When Pb3CdSe2Te2 (space group R-3m) is calculated with GFN1-xTB (tight binding), the min. optical phonon freq. at Γ (imag. as negative) is 43.28 cm⁻¹.
We ran BEEF-vdW on CoPt2Cu (space group P4/mmm) and found that its formation energy from the elements is -0.1 eV atom⁻¹.
When LuY₂Fe₉ (space group R3̄m) is calculated with DFT (PBEsol), the magnetization M is 1.2 μB per atom.
When KHCl₂ (space group I4/mcm) is calculated with r²SCAN+rVV10, the mean atomic volume is 23 Å^3/atom.
We ran r²SCAN+rVV10 on Sb₂NaTe₄ (space group P3m1) and found that its average DOS within approximately ±0.2 eV of the Fermi level is 0.448 states/eV per atom.
When Mg₂MnGa₃ (space group R3̄m) is calculated with DFT (PBEsol), the average DOS within approximately ±0.4 eV of the Fermi level is 0.399 states/eV per atom and the largest atomic spin magnetic moment is 2.094 μB.
We ran hybrid DFT (HSE06) on Sn₂SbTeSe₃ (space group C2) and found that its calculated bandgap energy is 0.0 eV.
We ran GLLB-SC on Cd₂HgZnS₄ (space group Pm) (biaxially strained by +3% in the (001) plane) and found that its electron effective mass m* is 0.14 m_0.
When ZnCdHg₃S₂Te₃ (space group Pm) (biaxially strained by -1% in the (001) plane) is calculated with Stillinger-Weber (force field), the strain energy is 1.400 meV/atom and the mean in-plane stress σ∥ (positive = tensile) is -0.775 GPa.
When Au2HgSiSe4 (space group I-42m) is calculated with hybrid DFT (HSE06), the mean atomic volume is 25 Å^3/atom.
We ran LDA (VWN) on Ti2WGe2 (space group P4/mbm) and found that its average DOS within approximately ±0.2 eV of the Fermi level is 0.393 states/eV per atom.
We ran DFT (r2SCAN) on Ta₄Pd (space group Fmmm) (at the lattice parameters of Ta₄Ni) and found that its average DOS within approximately ±0.2 eV of the Fermi level is 0.965 states/eV per atom.
We ran DFT (PBEsol) on a sheet of HfSn2S6 (+1.2% biaxial strain in its plane) and found that its electron affinity (EA) is 5.7 eV.
When Rh5Al3 (space group Cmmm) (+0.5% biaxial strain in the (001) plane) is calculated with DFT (r2SCAN), the a-axis length is 6.412 Å, the unit cell dimension b is 8.333 Å, the c is 4.074 Å, the density is 9.085 g/cm^3, the average nearest-neighbour interatomic distance is 2.563 Å and the minimum distance from Al to its nearest neighbors is 2.495 Å.
We ran DFT (r2SCAN) on Sr₂TaNO₃ (space group Immm) (at 4 GPa) and found that its mean atomic volume is 14 Å^3/atom.
When KTlAu₂I₄ (space group I222) is calculated with hybrid DFT (HSE06), the mean atomic volume is 42 Å^3/atom.
We ran AM05 on ScGaInAlN₄ (space group Pm) (remark: doubtful: it includes the strain energy of another functional's geometry) and found that its formation energy from the elements is -0.8 eV atom⁻¹.
We ran DFT (r2SCAN) on FeCoNi2 (space group I4/mmm) (-2.4% biaxial strain in the (001) plane) and found that its magnetization M is 1.5 μB per atom.
When Ta₂Ni₃ (space group P4/nmm) is calculated with EAM (force field) (remark: doubtful: it relaxed to a cell whose proportions differ from the given one's by over 8%), the mean atomic volume is 13 Å^3/atom.
We ran SevenNet-0 (machine-learned potential) on Ag₂CdGeS₂Se₂ (space group Fmm2) and found that its K0 is 46 GPa.
When MgZnO₂ (space group P3m1) (+3% [112̄0] uniaxial strain, lateral dimensions fixed) is calculated with DFT (r2SCAN), the electron effective mass m* is 0.27 m_0.
We ran hybrid DFT (HSE06) on Zr₂WAu (space group P4/mmm) and found that its average DOS within approximately ±0.2 eV of the Fermi level is 0.542 states/eV per atom and its mean Fermi speed is 6.020 10⁵ m/s.
We ran DFT (PBEsol) on PdFe4 (space group C2/m) (remark: doubtful: it relaxed to a cell whose proportions differ from the given one's by over 8%) and found that its mean atomic volume is 12 Å^3/atom.
We ran DFT (r2SCAN) on BaNiSe2O8 (space group R-3) and found that its mean atomic volume is 14 Å^3/atom.
When an ultrathin sheet of SnGeS₂Se₂ is calculated with DFT (LDA), the electron affinity (EA) is 5.9 eV.
We ran HLE16 on HgAl₄As₄S (space group R3m) and found that its electron effective mass m* is 0.16 m_0.
When Nb2GaC MAX phase (space group P63/mmc) (+1% uniaxial strain along [0001]) is calculated with HISS+SOC, the mean atomic volume is 14 Å^3/atom.
When Mn₂Au₃ (space group I4/mmm) (biaxially strained by +3% in the (001) plane) is calculated with DFT (PBEsol) (remark: doubtful), the magnetocrystalline anisotropy energy (positive for an easy axis) is 0.001 meV/atom and the MAE density (easy axis if positive) is 0.014 MJ/m³.
When Ba₃Sr₂Nb₄O₁₅ (space group P3m1) is calculated with DFT (PBEsol), the calculated Eg^dir is 2.712 eV.
When Ca2CdO2I2 (space group C2/m) is calculated with DFT (r2SCAN), the density is 4.711 g/cm^3, the average nearest-neighbour interatomic distance is 2.463 Å, the a-axis length is 12.15 Å, the unit cell dimension b is 4.020 Å, the c is 8.250 Å and the β angle of the conventional unit cell is 123.2 deg.
When C₂Sb₂O₆S₂ (space group C2/c) (at 6 GPa) is calculated with rVV10 (remark: without LO-TO splitting), the highest optical phonon frequency at Γ is 1554 cm⁻¹.
When D019 Ti₃In (space group P6₃/mmc) (biaxially strained by +0.5% in the (0001) plane) is calculated with DFT (r2SCAN), the a-axis length is 5.932 Å, the c is 4.760 Å, the density is 5.917 g/cm^3, the average nearest-neighbour interatomic distance is 2.928 Å, the minimum distance from Ti to its nearest neighbors is 2.924 Å and the longest Ti bond length in the first coordination shell is 2.990 Å. When unstrained Ti3In (D0_19 (Ni3Sn type), P63/mmc) is measured, a = 5.89 Å (298 K, X-ray diffraction).